DFT results

According to r2SCAN, the Sc2Pt4GaAl (10-10) surface in P-3m1 (terminated by a half-occupied layer of GaAl over ScPt2) has a tensile surface stress averaged over directions of 0.9 N/m.
At the r2SCAN+rVV10 level, the cubic GeTe (311) surface in Fm-3m (terminated by a half-occupied layer of Te over Ge) shows a tensile surface stress averaged over directions of 0.1 N/m.
According to r2SCAN+rVV10, the (100) surface of HgCd7Te8 in F-43m (ending in half a plane of Cd over 4 Te) has a tensile surface stress averaged over directions of 0.2 N/m.
At the r2SCAN level, the (001) surface of NiIr in I41/amd (ending in NiIr over NiIr) shows a tensile surface stress averaged over directions of 3.0 N/m.
According to r2SCAN, the (010) surface of TiSi in Cmcm (ending in Ti over Si) has a tensile surface stress averaged over directions of -0.3 N/m.
According to r2SCAN, the CuMg9O10 (113) surface in C2/m (terminated by CuMg9O10 over CuMg9O10) has a tensile surface stress averaged over directions of 4.5 N/m.
At the r2SCAN level, the (001) surface of La3Cu2Sn2 in Immm (ending in La over Sn) shows a tensile surface stress averaged over directions of 0.4 N/m.
According to r2SCAN, the Nb4NiP (001) surface in P4/mcc (terminated by a half-occupied layer of NiP over 4 Nb) has a tensile surface stress averaged over directions of 2.0 N/m.
According to r2SCAN, the Pd5In3 (201) surface in Pbam (terminated by Pd2In over PdIn) has a tensile surface stress averaged over directions of 2.5 N/m.
At the r2SCAN level, the wurtz-stannite Cu2FeSiS4 (010) surface (terminated by Cu2S2 over SiS) shows a tensile surface stress averaged over directions of 0.2 N/m.
According to r2SCAN, the (100) surface of ThCr2B6 in Immm (ending in ThCr2B6 over ThCr2B6) has a tensile surface stress averaged over directions of 3.5 N/m.
At the r2SCAN level, the Sc5Ag4In (110) surface in P4/mmm (terminated by Sc5Ag4In over Sc5Ag4In) shows a tensile surface stress averaged over directions of 1.2 N/m.